{"formula": "a-InGaZnO (In:Ga:Zn = 5:1:6)", "case": "O atom (bonded to 2 In and 2 Zn; 3.04 Å from the defect) at an O vacancy (charge 0; the missing O was bonded to 3 In; nearest metals In at 1.5 Å, In at 2.2 Å, In at 2.6 Å, In at 3.5 Å and Zn at 3.5 Å)", "xc": "r²SCAN", "remark": "not checked against measurements; a learned potential made the glass; includes a lasting rearrangement of the glass; with the core hole its sign may differ", "initial-state oxygen 1s core-electron binding energy minus its mean value in the film without defects [eV]": 0.27, "initial-state oxygen 1s core-electron binding energy minus that of the same atom without the defect [eV]": 0.28}
{"formula": "clean rutile TiO2(110) slab", "case": "ordered monolayer of the thiol C6H5F9S (R-SH → RS* + H*, R = 1H,1H,2H,2H-perfluorohexyl, H* on a surface anion), packing density 2.09 molecules/nm², 2 per supercell", "xc": "BEEF-vdW on rev-vdW-DF2 geometries", "remark": "this kind of calculation missed its lab check; sensitive to the slab's thickness; such changes were mostly too negative", "change in work function after coating, taken as the vacuum-level step with band bending neglected [eV]": 0.18}
{"formula": "SiH3CH3* → CH3* + SiH3* on Si-terminated NbSi2(10-12) with 7.8 CH3O nm⁻² preadsorbed", "case": "in-plane cell area 1.53 nm²", "xc": "harmonic transition-state theory on rev-vdW-DF2", "remark": "this method missed its lab check on clean surfaces' barriers; the surface itself rearranges; an adsorbed state may be short-lived; the layer rearranges into a higher form than its reference, and a lower one may exist; only an estimate, as no saddle converged", "log10(k_f/s⁻¹) at 200 °C": -14.4, "log10(k_f/s⁻¹) at 300 °C": -10.2, "log10(k_f/s⁻¹) at 400 °C": -7.3}
{"formula": "a bilayer of H-WSTe (S-W-Te from the bottom) on H-WSTe (Te-W-S from the bottom) in AbA CbC stacking", "case": "sites lettered from the bottom, anions in capitals", "xc": "HSE06-D3(BJ) on r2SCAN+rVV10 geometries", "remark": "not checked against measurements; sensitive to the layer spacing, which this method didn't relax", "relative energy with respect to AbA BaB stacking [meV per unit cell]": -10.24}
{"formula": "a-InGaZnO (In:Ga:Zn = 3:2:1)", "case": "O atom (of a hydroxyl; neighbours Ga at 1.97 Å (which has 5 O), In at 2.22 Å (6 O), In at 2.47 Å (6 O); H at 0.975 Å; 0.97 Å from the defect) at interstitial H (charge +1; as a hydroxyl; nearest metals Ga at 2.4 Å, In at 2.6 Å, Ga at 2.7 Å, Ga at 2.7 Å and In at 3.2 Å)", "xc": "r²SCAN", "remark": "not checked against measurements; a learned potential made the glass; without the cell's charged background, about 0.2 eV higher per unit of positive charge; with the core hole its sign may differ", "initial-state oxygen 1s core-electron binding energy minus its mean value in the film without defects [eV]": 0.73, "initial-state oxygen 1s core-electron binding energy minus that of the same atom without the defect [eV]": 1.65}
{"formula": "monoclinic HfO2", "sg": "P21/c", "case": "Zr on Hf's site next to a vacancy of O, charge +1, spin 1/2, on the O site with 3 Hf at a mean 2.08 Å, about C1 symmetry, nucleus: Zr with 6 O at 2.03 to 2.24 Å, part of the defect and with the most spin", "xc": "DD-PBE0 on HSE06 geometries", "⁹¹Zr nuclear quadrupole coupling constant (NQCC) [MHz]": -55.6, "Voronoi atomic spin population ρ [electrons]": 0.290}
{"formula": "a-GaZnO (Ga:Zn = 1:2)", "case": "H atom (neighbours Zn at 1.63 Å (which has 3 O), Zn at 1.69 Å (3 O); nearest O at 2.29 and 2.58 Å) at an O vacancy with one H 3.9 Å away (charge -1; as H on metal; the missing O was bonded to 4 Zn; the metals nearest to the vacant site are Zn at 1.6 Å, Zn at 1.8 Å, Zn at 1.9 Å, Zn at 2.1 Å and Zn at 2.9 Å)", "xc": "HSE06 on r2SCAN geometries", "remark": "such values missed their lab check, which had only other elements; a learned potential made the glass; it may ionize in a larger cell; metals trap two of the electrons, and in HSE06 such forms are almost never as stable as charge +1", "electric quadrupole coupling constant C_Q of the ²H nucleus [MHz]": -0.052, "asymmetry parameter η of the electric field gradient tensor": 0.76}
{"formula": "ordered AlSb0.75As0.25", "sg": "P-43m, no. 215", "case": "P interstitial defect (P_i), ordered alloy, chemical potentials referenced to the elemental phases", "xc": "r2SCAN+rVV10 with HSE06 band edges", "remark": "a lower state may be missing; not checked against measurements", "ΔH_f (E_F = E_VBM + E_g/2) [eV]": 2.15, "most stable charge state with the Fermi level at midgap [e]": -1}
{"formula": "(0001)-oriented crystalline SiO2 (α-quartz) with 9.7 geminal surface hydroxyls per nm²", "case": "C atom (in C4H12N, which has no bond to the surface; bonded to 3 H and C; one of 2 alike) of reacted HNEt2 (turned into C4H12N (with H from the slab, with no bond to the surface)), coverage 0.70 × 10¹⁴ cm⁻²", "xc": "HSE06 ΔSCF on r2SCAN+rVV10 geometries", "remark": "its lab check passed, but had no case like this; other products may be lower", "C 1s BE (vs. E_vac of the adsorbate-free surface, one-point calibration to experiment) [eV]": 291.04}
{"formula": "rs-SrO (16-f.u. supercell, 2 Sr replaced with Mg)", "case": "solid solution modeled by a single SQS, zero applied stress, Cm space group, a ≤ b ≤ c in pseudocubic notation", "xc": "r2SCAN+rVV10", "remark": "not checked against measurements", "a [Å]": 5.040, "b-axis lattice constant [Å]": 5.080, "unit cell parameter c [Å]": 5.080, "formula unit volume V_fu [Å^3]": 32.52, "maximum absolute deviation of the lattice angles α, β, γ from 90° [deg]": 0.1}
{"formula": "a-InZnO (In:Zn = 2:1)", "case": "In atom (neighbours O at 2.05, 2.12, 2.14, 2.27 and 2.45 Å; H at 1.87 Å; nearest metal Zn at 3.25 Å; 1.87 Å from the defect) at an O vacancy holding two H (charge +2; as one H on metal and a hydroxyl; the missing O was bonded to 4 In; nearest metals In at 1.9 Å, In at 2.0 Å, In at 2.4 Å, In at 2.6 Å and In at 3.3 Å)", "xc": "HSE06 on r2SCAN geometries", "remark": "such values missed their lab check, which had only other elements; a learned potential made the glass; includes a lasting rearrangement of the glass", "¹¹⁵In quadrupole coupling C_Q (eQV_zz/h) [MHz]": -225, "asymmetry parameter η of the electric field gradient tensor": 0.43}
{"formula": "[CuI]3 + SiH4 thermal ALD of Cu on an Cu(111) substrate", "case": "doses: 10 Pa for 2 s then 100 Pa for 10 s, with 5 s purges", "xc": "a mean-field microkinetic model on optB88-vdW//rev-vdW-DF2 (worse than guessing on published processes)", "remark": "this model missed its lab check; growth may be false or begin too cold, as the functionals may put it too far downhill", "minimum ALD-window substrate temperature (50–400 °C scanned) [°C]": 300, "ALD process window, max. temperature (50–400 °C scanned) [°C]": 350}
{"formula": "shorted MFM stack of RuAl(110)/o-Hf0.5Zr0.5O2(001) (Pca21)/RuAl(110)", "case": "8 cation planes thick, ordered alloy, CsCl-type RuAl strained to fit the film, abrupt single-domain model, polarization counted from cubic fluorite, with 1/2 O added and 1/2 H added for each outermost cation at its top interface, polarized away from the top interface", "xc": "LDA on r2SCAN+rVV10 geometries", "remark": "the same calculation in HSE06 missed its lab check", "electron Schottky barrier height with polarization pointing away from the interface [eV]": 1.33, "electron barrier height for polarization directed toward the interface [eV]": 1.41, "hole injection barrier at the electrode from which the polarization points away [eV]": 2.67, "hole Schottky barrier height with polarization pointing toward the interface [eV]": 2.58}
{"formula": "the gas-phase dissociative electron attachment e⁻ + CrCp(CO)2(NO) → CrCp(CO)(NO)⁻ + CO", "xc": "PBE0-D3(BJ)//ωB97X-D3(BJ)", "remark": "not checked against measurements; the double hybrid and the other functionals disagree", "thermodynamic threshold (T = 0 K) [eV]": 0.37}
{"formula": "V_O–S complex near the a-HfO2/a-InGaZnO4 interface", "case": "0.8 Å from interface 1 on the amorphous InGaZnO4 side", "xc": "HSE06", "remark": "one site in one model; the glass itself may hold the carrier; the passivant doesn't stay bonded at the defect; includes a wider rearrangement of the stack; an unsure charge correction; this method missed its lab check", "(+6/+4) charge transition level above the VBM of amorphous InGaZnO4 [eV]": 1.87}
{"formula": "Pbca-type antipolar HfO2 with a cation-site La fraction of 12.5% and a compensating O-site vacancy fraction of 3.12%, dopants filled successively into adjacent cation planes normal to the polar-phase c axis", "case": "Hf28La4O62 cell at its equilibrium lattice parameters", "xc": "PBEsol", "remark": "not checked against measurements", "short lattice constant of the pseudocubic cell [Å]": 5.076, "pseudocubic lattice parameter b_pc, with a_pc ≤ b_pc ≤ c_pc [Å]": 5.137, "longest cell edge in the pseudocubic setting [Å]": 5.237}
{"formula": "wurtzite AlN", "sg": "P63mc", "case": "Ge on Al's site next to O on N's site, charge +1, spin 1/2, about Cs symmetry", "xc": "r2SCAN on HSE06 geometries", "remark": "this charge is never the stable one", "net unpaired spin on all aluminum atoms combined [electrons]": 0.06, "net unpaired spin on all germanium atoms combined [electrons]": 0.43, "net unpaired spin on all nitrogen atoms combined [electrons]": 0.34, "net unpaired spin on all oxygen atoms combined [electrons]": 0.17}
{"formula": "bare β-Ga2O3(010)", "case": "C atom (bonded to 3 H and Si; one of 3 alike) of intact adsorbed SiMe3(NMe2), coverage 0.73 per nm²", "xc": "HSE06 ΔSCF on r2SCAN+rVV10 geometries", "remark": "not checked against measurements; the surface is metastable, as it has a lower form", "C 1s core-electron binding energy (CEBE) relative to that of C with 3 H and one Si as bonded neighbours in the free Me3SiNMe2 molecule [eV]": 0.44}
{"formula": "CF2 adsorbed on bare monoclinic ZrO2(001)", "case": "coverage 0.93 per nm², reacted: split into CF (on O and Zr) and F (on Zr), 1 C-F bond opened", "xc": "r2SCAN+rVV10", "remark": "not checked against measurements; the surface is metastable, as it has a lower form; other products may be lower", "reactive adsorption energy from the gas (negative if exothermic) [eV]": -4.41}
{"formula": "Al/Ni-terminated NiAl(110) precovered with 3.0 (EtCp) per nm², with AlH(CH3)2 adsorbed", "case": "in-plane cell area 1.64 nm²", "xc": "rev-vdW-DF2", "remark": "this method missed its lab check on clean surfaces", "E_ad (negative = bound) [eV]": -1.26}
{"formula": "O-deficient orthorhombic Pca2_1 Hf0.5Zr0.5O2 with uncompensated vacancies on 1.56% of the O sites", "case": "(111) film with ε_xx = ε_yy = -2% in the film plane, one Hf16Zr16O63 SQS supercell, homogeneous reversal, former spacer layers carrying the polarization afterwards and former polar layers acting as spacers", "xc": "HSE06 on r2SCAN+rVV10 geometries", "theoretical energy gap (at the transition state) [eV]": 2.3}
{"formula": "exit-channel complex of the gas-phase SnCl2 + Ga(CH3)3 → Sn(CH3)Cl + Ga(CH3)2Cl ligand exchange", "case": "singlet state", "xc": "PBE0-D3(BJ)//ωB97X-D3(BJ)", "remark": "not checked against measurements", "H − H(separated reactants) at 298 K [kJ/mol]": -107.6}
{"formula": "aqueous cleavage of the Ge-Ge bond of Ge(GeH3)2(OH)-GeH3 (a cluster model of germanium) by F⁻ with NH4⁺", "case": "reactants plus 3 explicit H2O, preformed etchant complex conc. 1 M, associative mechanism, alt. to lowest path found", "xc": "PBE0-D3(BJ)/SMD//B3LYP-D4", "remark": "this method missed its lab check; rough, as a constrained structure stands in for a saddle; ωB97M-V's barriers for Ge and SiGe are far above those from measured etch rates", "Δ‡G at 25 °C (greatest increase from the reactants or any preceding local minimum) [kJ/mol]": 127.1}
{"formula": "a-InGaZnO (In:Ga:Zn = 2:2:1)", "case": "O atom (neighbours Ga at 1.88 Å (which has 4 O), Ga at 1.90 Å (4 O), In at 2.12 Å (6 O)), defect-free, melt-quenched sample 7, broadened by 1 eV, energy scale aligned to the experimental peak of ZnO", "xc": "r2SCAN with half a core hole", "remark": "not checked against measurements; a learned potential made the glass", "absolute height of the 1st of 3 peaks in the oxygen K-edge absorption spectrum [Mb]": 1.12, "O K-edge XANES peak height (absolute cross section, 2nd of 3 peaks) [Mb]": 1.16, "O K-edge NEXAFS cross section at the 3rd of 3 maxima [Mb]": 0.43}